Task: estimate the PET-OMat-S (machine-learned potential) result for the (10-10) surface of SrMgAl4 (P6/mmm) (8.0 Å film).
Answer: surface energy 0.87 J/m²

Q: What does DFT (PBEsol) give for CoMo2Ni2Si4 (P-3m1) (remark: without LO-TO splitting)?
A: The top optical phonon is 388 cm⁻¹.